First-principles data

## Sc-doped monoclinic Hf₀.₅Zr₀.₅O₂ (P21/c) with Sc on 6.25% of cation sites and charge-compensating vacancies on 1.56% of O sites, clamped to the polar phase's (111) plane at 0% biaxial strain, in its own lowest orientation, one quasi-random Hf15Zr15Sc2O63 cell
HSE06 on r²SCAN+rVV10 geometries results
remark: not checked against measurements; the monoclinic phase is strongly distorted
computed E_gap (counting any defect levels): 5.36 eV

## non-polar orthorhombic (Pbcn) HfO2 with Si on 6.25% of the cation sites, clamped to the polar phase's (001) plane at 0% biaxial strain, in its own lowest orientation, one quasi-random Hf30Si2O64 cell
HSE06 on r²SCAN+rVV10 geometries results
remark: not checked against measurements
computed E_gap (counting any defect levels): 5.94 eV